{"compound": "Lu8C3N", "space_group": "R-3m", "method": "r2SCAN meta-GGA", "mean atomic volume [Å^3/atom]": 20.0}
{"compound": "SrZnOTe", "space_group": "P63mc", "method": "HISS", "calculated direct gap E_g,dir [eV]": 3.199, "orientationally averaged effective hole mass (harmonic average) [mₑ]": 0.336}
{"compound": "Ca2Ru3CoB4", "space_group": "P-4m2", "method": "BEEF-vdW", "density of states N(E) averaged over approximately E_F ± 0.4 eV [states/eV per atom]": 0.447}
{"compound": "YScPt4Al2", "space_group": "P-6m2", "system": "Ge-for-Al substitution, sublattice concentration 1/8", "method": "SCAN+rVV10", "remark": "doubtful: it includes the strain energy of another functional's geometry", "substitution energy [eV]": 0.94}
{"compound": "PdNiIn4", "space_group": "Fmmm", "system": "Pb-for-In substitution, sublattice concentration 1/16", "method": "HSE06 hybrid DFT", "substitution energy [eV]": 0.48}
{"compound": "Ge5Si2C9", "space_group": "Pm", "system": "Li-for-Si substitution (next to 1 C), doped with 12.5% lithium", "method": "r2SCAN meta-GGA", "density of states N(E) averaged over approximately E_F ± 0.4 eV [states/eV per atom]": 0.144}
{"compound": "Sc2S3", "space_group": "P-3m1", "system": "sheet, 2 layers", "observed": "bulk Sc2S3 (Fddd): band gap 2.8 eV", "method": "GW (G0W0 from r²SCAN)", "calculated band gap [eV]": 3.51}
{"compound": "Sr4SbTe2Cl(100) slab", "space_group": "I4/mmm", "system": "9.8 Å thick film", "method": "r2SCAN meta-GGA", "specific surface energy [J m-2]": 0.35}
{"compound": "KUF6(11-20) slab", "space_group": "R-3", "system": "11.5 Å thick film", "method": "DFT (PBEsol)", "average nearest-neighbor distance [Å]": 2.140, "slab thickness between the outermost nuclei [Å]": 11.52, "shortest interatomic distance [Å]": 2.026}
{"compound": "BaSb2B2O7", "space_group": "R32", "method": "r²SCAN+D3(BJ)", "average electron effective mass [mₑ]": 0.65}
{"compound": "damiaoite (PtIn2)", "system": "Mn-for-Pt substitution, sublattice concentration 1/8", "method": "LAK", "remark": "doubtful: it includes the strain energy of another functional's geometry", "substitution energy [eV]": 2.31}
{"compound": "Co3NiO8", "space_group": "R-3m", "system": "neutral O vacancy (next to 2 Co and 1 Ni), 24-atom supercell, elemental reference states", "method": "HSE06 hybrid DFT", "remark": "doubtful: it includes the strain energy of another functional's geometry", "E_f [eV]": 1.50}
{"compound": "ordered PbS0.2Te0.8(11-20) slab", "space_group": "R-3m", "system": "4.5 Å thick film", "method": "r2SCAN meta-GGA", "calculated band gap [eV]": 1.53}
{"compound": "TaW3S8", "space_group": "Imm2", "system": "As-for-S substitution (site 4 of 4), sublattice concentration 1/16", "method": "DFT-LDA", "remark": "doubtful: it includes the strain energy of another functional's geometry", "substitution energy [eV]": 2.28}
{"compound": "Pd5Au2Zn2", "space_group": "C2/m", "system": "(010) surface, 4.0 Å film", "method": "HISS", "density of states N(E) averaged over approximately E_F ± 0.2 eV [states/eV per atom]": 0.258}
{"compound": "ordered Sr2PCl0.5Br0.5", "space_group": "P2/m", "method": "v2-sregTM", "remark": "doubtful", "orientationally averaged effective hole mass (harmonic average) [mₑ]": 0.945}
{"compound": "CaAu10Cu2", "space_group": "P-1", "system": "neutral Cu antisite on the Au site (10-fold site), cell size N_atoms = 26", "method": "r2SCAN meta-GGA", "density of states N(E) averaged over approximately E_F ± 0.4 eV [states/eV per atom]": 0.266}
{"compound": "TiNb(110) slab", "space_group": "I4/mmm", "system": "14.7 Å thick film", "method": "DFT (PBEsol)", "work function [eV]": 3.58}
{"compound": "Pb3SnS4(010) slab", "space_group": "P21/m", "system": "10.3 Å thick film", "method": "DFT-LDA", "remark": "doubtful: it includes the strain energy of another functional's geometry", "specific surface energy [J m-2]": 0.49}
{"compound": "CuCN2", "space_group": "Cmcm", "system": "(100) surface, 5.9 Å film", "method": "PBEsol+DMFT", "largest screened d-shell local moment in the paramagnetic phase [μB]": 0.033, "maximum equal-time d-shell moment [μB]": 0.508}
{"compound": "LaCoAl6", "space_group": "P4/mmm", "system": "Ga-for-Al substitution (5-fold site), sublattice concentration 1/24", "method": "r²SCAN+SOC", "density of states N(E) averaged over approximately E_F ± 0.4 eV [states/eV per atom]": 0.378}
{"compound": "inverse spinel nickel manganite", "space_group": "Imma", "method": "HSE06 hybrid DFT", "calculated largest eigenvalue gap in the neighborhood of the Fermi level [eV]": 1.293, "calculated E_gap (HOMO-LUMO) [eV]": 1.293, "highest spin magnetic moment among all atomic sites [μB]": 4.437}
{"compound": "TaIr3", "space_group": "R-3m", "method": "HSE12s", "calculated band gap [eV]": 0.00}
{"compound": "IrCo(001) slab", "space_group": "I41/amd", "system": "5.6 Å thick film", "method": "rVV10", "remark": "doubtful", "work function [eV]": 5.52}